DFT results

crystal  symmetry  case  theory  remark  result
rocksalt TaC  Fm-3m  -  GGA-PBE  -  mean density of states in a window of roughly ±0.2 eV centred on E_F 0.321 states/eV per atom; mean Fermi velocity ⟨v_F⟩ 9.452 10⁵ m/s
K₂TaNbO₆  P4/mmm  at 2 GPa  GGA-PBEsol  without LO-TO splitting  ω_max(Γ) 834 1/cm